Simulation summary

We ran PBE0-D3(BJ) on r²SCAN+rVV10 geometries on one CH4 molecule in amorphous GeS2 (at one cell's bottleneck, centred 2.28 Å from the nearest atom of the undisturbed glass, closest contact H to S 2.67 Å) (remark: not checked against measurements; a learned potential made the glass; what the saddle joins is unconfirmed; the barrier is only a lower bound for its path; one of the path's saddles is unconfirmed, so the barrier may be too low) and found that its barrier to permeation (highest point of the easiest path through the glass, relative to the free gas) is 0.77 eV and its barrier to diffusion (highest point of the easiest path through the glass, relative to the lowest site) is 1.09 eV.